Calculated properties

SnSi2CGe2 [P1], Ga substituting for Sn (next to 2 C and 2 Ge), 1 in 6; r²SCAN; density of states within about 0.4 eV of the Fermi level: 0.107 states/eV per atom
Ni3CoSi8 [Cmmm], Ge_Si defect (next to 2 Co, 2 Ni and 6 Si), doped with 12.5% germanium; GGA-PBEsol; density of states within about 0.4 eV of the Fermi level: 0.219 states/eV per atom
CuNiCo [I4mm]; GGA-PBEsol; density of states within about 0.4 eV of the Fermi level: 0.981 states/eV per atom; spin polarisation near the Fermi level: -61.33 %; largest spin moment on one atom: 1.678 μB
Cr8Nb3Ta [P3m1]; r²SCAN; density of states within about 0.4 eV of the Fermi level: 0.921 states/eV per atom; energy of mixing from TaCr2 and NbCr2 in the P63/mmc structure: 0.158 meV/atom
Nb2STeSe2, sheet; optB86b-vdW; density of states within about 0.4 eV of the Fermi level: 0.682 states/eV per atom
MoP [P-6m2], under -0.8% of biaxial strain in the (0001) plane; rSCAN; density of states within about 0.4 eV of the Fermi level: 0.366 states/eV per atom
WGeSi [Cm]; GGA-PBEsol; density of states within about 0.4 eV of the Fermi level: 0.214 states/eV per atom
Ba2FeNbO6 (barium iron niobate) [P4/mmm], F_O defect (next to 2 Fe), doped with 16.7% fluorine; GGA-PBEsol (remark: not the ground state); density of states within about 0.4 eV of the Fermi level: 0.303 states/eV per atom; spin polarisation near the Fermi level: -58.19 %; net spin moment of the cell: 3.889 μB; largest spin moment on one atom: 3.493 μB
Nb3Sb [P4_2/mmc], Nb_Sb (q = 0) defect, biaxially strained by -2.4% in the (001) plane, cell of 32 atoms; r2SCAN+SOC; density of states within about 0.4 eV of the Fermi level: 0.598 states/eV per atom
Ni3PtCo2Si6 [Pm], Co_Si (q = 0) defect (site 2 of 6), 24-atom supercell; GGA-PBE; density of states within about 0.4 eV of the Fermi level: 0.521 states/eV per atom; spin polarisation near the Fermi level: -2.26 %; net spin moment of the cell: 0.567 μB; largest spin moment on one atom: 0.605 μB
Al6NiRh3RuIr [Fmmm]; optB86b-vdW; density of states within about 0.4 eV of the Fermi level: 0.295 states/eV per atom
BiSb3Te6 [Cm], V_Sb (q = 0) defect (site 2 of 3), 30-atom supercell; PBE+D4; density of states within about 0.4 eV of the Fermi level: 0.309 states/eV per atom